## gaseous WH2Cp2
ωB97M-V//PBE0-D3(BJ) results
ground-state spin multiplicity (2S+1): 1

## gaseous CF3O⁻, anion of: trifluoromethoxy radical
ωB97M-V//ωB97X-D3(BJ) results
multiplicity of the electronic ground state: 1

## gaseous SbMe⁺, cation of: methylantimony
ωB97M-V//ωB97X-D3(BJ) results
multiplicity of the electronic ground state: 2

## gaseous MoF4Cl⁻, anion of: chlorotetrafluoromolybdenum
ωB97M-V//ωB97X-D3(BJ) results
multiplicity of the electronic ground state: 3

## gaseous PtMe⁺, cation of: methylplatinum
ωB97M-V//ωB97X-D3(BJ) results
remark: spin-contaminated; lacks the spin-orbit correction
multiplicity of the electronic ground state: 1

## gaseous SnH⁻, anion of: tin monohydride
ωB97M-V//ωB97X-D3(BJ) results
multiplicity of the electronic ground state: 3

## gaseous MoF3(NH2), name: amidotrifluoromolybdenum
ωB97M-V//ωB97X-D3(BJ) results
multiplicity of the electronic ground state: 3

## gaseous IrCl3(OH)⁻, anion of: trichloro(hydroxo)iridium
ωB97M-V//ωB97X-D3(BJ) results
multiplicity of the electronic ground state: 3

## gaseous Ni(dmae)2, dmae: 2-dimethylaminoethoxo
ωB97M-V//PBE0-D3(BJ) results
remark: a ground state's spin is unsure
ground-state spin multiplicity (2S+1): 1

## gaseous Fe(CO)2⁺, cation of: dicarbonyliron
ωB97M-V//ωB97X-D3(BJ) results
multiplicity of the electronic ground state: 4

## gaseous Ga(NCO), name: (isocyanato)gallium
ωB97M-V//ωB97X-D3(BJ) results
multiplicity of the electronic ground state: 1

## gaseous SiCl2(NEtMe)⁺, cation of: dichloro(ethylmethylamido)silicon
ωB97M-V//ωB97X-D3(BJ) results
multiplicity of the electronic ground state: 1

## gaseous ScBr
ωB97M-V//PBE0-D3(BJ) results
remark: spin-contaminated; a ground state's spin is unsure
ground-state spin multiplicity (2S+1): 1

## gaseous VCl3(OH)
ωB97M-V//PBE0-D3(BJ) results
ground-state spin multiplicity (2S+1): 2

## gaseous Mo(C2H5)Cl3
ωB97M-V//ωB97X-D3(BJ) results
ground-state spin multiplicity (2S+1): 3

## gaseous Co(PF3)2⁻, anion of: bis(trifluorophosphine)cobalt
ωB97M-V//ωB97X-D3(BJ) results
remark: a ground state's spin is unsure; spin-contaminated
multiplicity of the electronic ground state: 1

## gaseous Zn(SMe)⁺, cation of: (methanethiolato)zinc
ωB97M-V//ωB97X-D3(BJ) results
multiplicity of the electronic ground state: 1

## gaseous MoCl3(OMe)⁺, cation of: trichloro(methoxo)molybdenum
ωB97M-V//ωB97X-D3(BJ) results
multiplicity of the electronic ground state: 2

## gaseous MoCl5(py), py: pyridine
ωB97M-V//PBE0-D3(BJ) results
ground-state spin multiplicity (2S+1): 2

## gaseous Ru(C6H6)(tmm), tmm: trimethylenemethane
ωB97M-V//PBE0-D3(BJ) results
ground-state spin multiplicity (2S+1): 1

## gaseous Hf(OEt)2, name: diethoxohafnium
ωB97M-V//ωB97X-D3(BJ) results
multiplicity of the electronic ground state: 1

## gaseous AsH(CF3)⁺, rearranged, cation of: hydrido(trifluoromethyl)arsenic
ωB97M-V//ωB97X-D3(BJ) results
multiplicity of the electronic ground state: 1

## gaseous LuS⁺, cation of: lutetium monosulfide
ωB97M-V//ωB97X-D3(BJ) results
multiplicity of the electronic ground state: 1

## gaseous WCp(CO)2, name: dicarbonyl(cyclopentadienyl)tungsten
ωB97M-V//ωB97X-D3(BJ) results
remark: a ground state's spin is unsure
multiplicity of the electronic ground state: 4

## gaseous BiI2
ωB97M-V//PBE0-D3(BJ) results
ground-state spin multiplicity (2S+1): 2

## gaseous Ru(O2CH)2⁺, cation of: bis(formato)ruthenium
ωB97M-V//ωB97X-D3(BJ) results
multiplicity of the electronic ground state: 4

## gaseous Ru(CO)3(thf)⁺, cation of: tricarbonyl(tetrahydrofuran)ruthenium
ωB97M-V//ωB97X-D3(BJ) results
multiplicity of the electronic ground state: 2

## gaseous SnFI2⁺, cation of: fluorodiiodotin
ωB97M-V//ωB97X-D3(BJ) results
multiplicity of the electronic ground state: 1

## gaseous MoO2(NEtMe)⁻, anion of: (ethylmethylamido)dioxomolybdenum
ωB97M-V//ωB97X-D3(BJ) results
multiplicity of the electronic ground state: 1

## gaseous HfOCl⁻, anion of: chlorooxohafnium
ωB97M-V//ωB97X-D3(BJ) results
multiplicity of the electronic ground state: 1

## gaseous MoCl3(NMe2), name: trichloro(dimethylamido)molybdenum
ωB97M-V//ωB97X-D3(BJ) results
multiplicity of the electronic ground state: 3

## gaseous RuF2⁺, cation of: ruthenium difluoride
ωB97M-V//ωB97X-D3(BJ) results
multiplicity of the electronic ground state: 4